Computed values

amorphous indium-gallium oxide (3:1 In:Ga), O atom (neighbours In at 2.19 Å (which has 6 O), In at 2.23 Å (6 O), In at 2.29 Å (6 O), In at 2.36 Å (6 O)), quenched sample no. 6, free of defects, convolved with a 1 eV broadening function, energies calibrated on the observed peak of ZnO
functional: LAK with a full core hole on r2SCAN geometries
remark: not checked against measurements; a learned potential made the glass
O K-edge σ_abs at peak 1 of 4: 0.98 Mb
σ_peak (O K-edge, 2nd of 4 peaks): 0.89 Mb
O K-edge absorption cross section at the 3rd of 4 peaks: 0.39 Mb
photoabsorption cross-section σ at O K-edge peak 4 of 4: 0.34 Mb

amorphous In-Ga-Zn-O (In:Ga:Zn = 1:4:1), O atom (neighbours Ga at 1.91 Å (which has 5 O), Zn at 2.12 Å (4 O), In at 2.12 Å (5 O), In at 2.37 Å (6 O); 2.41 Å from the defect) at an O vacancy (charge +2; the missing O was bonded to 2 Ga and 1 Zn; nearest metals Ga at 1.9 Å, Zn at 2.1 Å, Ga at 2.6 Å, Ga at 3.4 Å and Ga at 3.4 Å), broadening of 1 eV, energy axis shifted so the ZnO peak matches experiment
functional: LAK with a full core hole on r2SCAN geometries
remark: not checked against measurements; a learned potential made the glass; includes a lasting rearrangement of the glass
O K-edge σ_abs at peak 1 of 3: 1.03 Mb
σ_peak (O K-edge, 2nd of 3 peaks): 0.74 Mb
O K-edge absorption cross section at the 3rd of 3 peaks: 0.35 Mb

amorphous InGaZnO4 of low density (4.75 g/cm³), O atom (neighbours Zn at 1.83 Å (which has 3 O), Ga at 1.85 Å (4 O), Ga at 2.15 Å (5 O)), defect-free, quenched sample 8, 1 eV broadening, energy scale calibrated to ZnO's measured peak
functional: LAK with a full core hole on r2SCAN geometries
remark: not checked against measurements; a learned potential made the glass
O K-edge σ_abs at peak 1 of 4: 0.93 Mb
σ_peak (O K-edge, 2nd of 4 peaks): 0.66 Mb
O K-edge absorption cross section at the 3rd of 4 peaks: 0.71 Mb
photoabsorption cross-section σ at O K-edge peak 4 of 4: 0.46 Mb

amorphous indium-zinc oxide (5:1 In:Zn), O atom (neighbours In at 2.05 Å (which has 4 O), In at 2.07 Å (5 O), In at 2.11 Å (5 O); 2.75 Å from the defect) at an O vacancy (charge 0; the missing O was bonded to 3 In; nearest metals In at 1.9 Å, In at 2.5 Å, In at 2.5 Å, In at 3.1 Å and In at 3.3 Å), broadening of 1 eV, energy axis shifted so the ZnO peak matches experiment
functional: r2SCAN with half a core hole
remark: not checked against measurements; a learned potential made the glass; it may ionize in a larger cell
O K-edge σ_abs at peak 1 of 5: 0.80 Mb
σ_peak (O K-edge, 2nd of 5 peaks): 1.00 Mb
O K-edge absorption cross section at the 3rd of 5 peaks: 0.75 Mb
photoabsorption cross-section σ at O K-edge peak 4 of 5: 0.76 Mb
photoabsorption cross-section σ at O K-edge peak 5 of 5: 0.40 Mb

amorphous In-Ga-Zn-O (In:Ga:Zn = 1:1:2), O atom (neighbours Ga at 1.91 Å (which has 3 O), Zn at 2.11 Å (4 O), In at 2.12 Å (5 O), In at 2.31 Å (6 O); 2.36 Å from the defect) at an O vacancy (charge 0; the missing O was bonded to 1 In, 1 Ga and 1 Zn; nearest metals Ga at 1.4 Å, In at 1.8 Å, Zn at 2.4 Å, Zn at 3.2 Å and Zn at 3.3 Å), broadening of 1 eV, energy axis shifted so the ZnO peak matches experiment
functional: r2SCAN with half a core hole
remark: not checked against measurements; a learned potential made the glass
O K-edge σ_abs at peak 1 of 4: 0.77 Mb
σ_peak (O K-edge, 2nd of 4 peaks): 1.09 Mb
O K-edge absorption cross section at the 3rd of 4 peaks: 1.05 Mb
photoabsorption cross-section σ at O K-edge peak 4 of 4: 0.44 Mb

amorphous In-Zn oxide (In:Zn = 2:1), O atom (neighbours In at 2.16 Å (which has 6 O), In at 2.19 Å (6 O), In at 2.20 Å (6 O), In at 2.39 Å (5 O)), defect-free, quenched sample 5, 1 eV broadening, energy scale calibrated to ZnO's measured peak
functional: r2SCAN with a full core hole
remark: not checked against measurements; a learned potential made the glass
O K-edge σ_abs at peak 1 of 3: 0.87 Mb
σ_peak (O K-edge, 2nd of 3 peaks): 0.81 Mb
O K-edge absorption cross section at the 3rd of 3 peaks: 0.51 Mb

amorphous In-Ga oxide (In:Ga = 1:2), O atom (neighbours Ga at 1.86 Å (which has 4 O), Ga at 1.96 Å (5 O), Ga at 2.17 Å (5 O), In at 2.28 Å (7 O)), defect-free, quenched sample 1, 1 eV broadening, energy scale calibrated to ZnO's measured peak
functional: r2SCAN with a full core hole
remark: not checked against measurements; a learned potential made the glass
O K-edge σ_abs at peak 1 of 4: 1.06 Mb
σ_peak (O K-edge, 2nd of 4 peaks): 1.03 Mb
O K-edge absorption cross section at the 3rd of 4 peaks: 0.79 Mb
photoabsorption cross-section σ at O K-edge peak 4 of 4: 0.47 Mb

amorphous Ga-Zn oxide (Ga:Zn = 1:5), O atom (neighbours Zn at 1.89 Å (which has 4 O), Zn at 1.91 Å (4 O), Zn at 1.92 Å (4 O)), defect-free, quenched sample 6, 1 eV broadening, energy scale calibrated to ZnO's measured peak
functional: LAK with a full core hole on r2SCAN geometries
remark: not checked against measurements; a learned potential made the glass
O K-edge σ_abs at peak 1 of 2: 0.96 Mb
σ_peak (O K-edge, 2nd of 2 peaks): 0.51 Mb

amorphous gallium-zinc oxide (1:1 Ga:Zn), O atom (neighbours Ga at 1.82 Å (which has 4 O), Zn at 1.89 Å (3 O), Ga at 1.89 Å (4 O); 2.89 Å from the defect) at an O vacancy (charge +2; the missing O was bonded to 2 Ga and 2 Zn; nearest metals Ga at 1.9 Å, Zn at 2.2 Å, Zn at 2.3 Å, Ga at 3.3 Å and Zn at 3.6 Å), broadening of 1 eV, energy axis shifted so the ZnO peak matches experiment
functional: r2SCAN with a full core hole
remark: not checked against measurements; a learned potential made the glass; includes a lasting rearrangement of the glass
O K-edge σ_abs at peak 1 of 3: 0.78 Mb
σ_peak (O K-edge, 2nd of 3 peaks): 0.99 Mb
O K-edge absorption cross section at the 3rd of 3 peaks: 0.99 Mb

amorphous gallium-zinc oxide (2:1 Ga:Zn), O atom (neighbours Ga at 1.82 Å (which has 4 O), Ga at 1.91 Å (4 O), Ga at 1.92 Å (4 O); 1.72 Å from the defect) at an O vacancy (charge +2; the missing O was bonded to 2 Ga and 1 Zn; nearest metals Ga at 1.8 Å, Zn at 2.3 Å, Ga at 2.4 Å, Ga at 3.1 Å and Ga at 3.1 Å), broadening of 1 eV, energy axis shifted so the ZnO peak matches experiment
functional: LAK with a full core hole on r2SCAN geometries
remark: not checked against measurements; a learned potential made the glass
O K-edge σ_abs at peak 1 of 2: 1.57 Mb
σ_peak (O K-edge, 2nd of 2 peaks): 0.62 Mb

amorphous In-Zn oxide (In:Zn = 1:2), O atom (neighbours Zn at 2.02 Å (which has 4 O), In at 2.12 Å (5 O), Zn at 2.16 Å (5 O), In at 2.19 Å (4 O); 2.85 Å from the defect) at an O vacancy (charge 0; the missing O was bonded to 2 In and 1 Zn; nearest metals Zn at 1.6 Å, In at 1.7 Å, In at 1.8 Å, In at 3.3 Å and Zn at 3.6 Å), 1 eV broadening, energy scale calibrated to ZnO's measured peak
functional: r2SCAN with half a core hole
remark: not checked against measurements; a learned potential made the glass
O K-edge σ_abs at peak 1 of 5: 0.61 Mb
σ_peak (O K-edge, 2nd of 5 peaks): 1.08 Mb
O K-edge absorption cross section at the 3rd of 5 peaks: 0.96 Mb
photoabsorption cross-section σ at O K-edge peak 4 of 5: 0.60 Mb
photoabsorption cross-section σ at O K-edge peak 5 of 5: 0.49 Mb

amorphous In-Ga-Zn-O (In:Ga:Zn = 1:3:6), O atom (neighbours Ga at 1.94 Å (which has 4 O), Zn at 2.00 Å (5 O), Zn at 2.03 Å (4 O), In at 2.17 Å (5 O); 2.52 Å from the defect) at an O vacancy (charge +2; the missing O was bonded to 1 In, 1 Ga and 2 Zn; nearest metals Ga at 2.2 Å, Zn at 2.2 Å, Zn at 2.3 Å, In at 2.5 Å and Zn at 2.9 Å), broadening of 1 eV, energy axis shifted so the ZnO peak matches experiment
functional: r2SCAN with a full core hole
remark: not checked against measurements; a learned potential made the glass
O K-edge σ_abs at peak 1 of 3: 1.02 Mb
σ_peak (O K-edge, 2nd of 3 peaks): 1.03 Mb
O K-edge absorption cross section at the 3rd of 3 peaks: 0.41 Mb